Simulation summary

* AlN(0001), with three F for every four top Al atoms, surface Al atom (bonded to 3 N, and to N of the adsorbate; 1.7 Å below the adsorbate-free surface's top heavy atom) beside intact adsorbed HNMe2, coverage 1.00 per nm²: PBEsol ΔSCF on r2SCAN+rVV10 geometries (remark: its lab check passed, but had no case like this; the slab has an unscreened polarization field; the slab's own field lowers the top's lines by roughly 0.55 eV against the substrate's; its calibration, in a metal, may not carry over; a bond of the surface opens) Al 2p3/2 BE (vs. E_vac of the adsorbate-free surface, one-point calibration to experiment) 79.97 eV
* clean α-Al2O3(0001), surface Al atom (bonded to 3 O, and to N of the adsorbate; 0.4 Å above the adsorbate-free surface's top heavy atom; Al-O 1.72 to 1.73 Å, Al-adsorbate N 1.99 Å) beside intact adsorbed Ta(NMe2)5, coverage 0.73 per nm²: r2SCAN ΔSCF on r2SCAN+rVV10 geometries (remark: its lab check passed, but had no case like this; partly dissociated, with a bond stretched by over 18%; its calibration, in a metal, may not carry over; at best metastable, as a reacted form is lower) Al 2p3/2 BE (vs. E_vac of the adsorbate-free surface, one-point calibration to experiment) 78.02 eV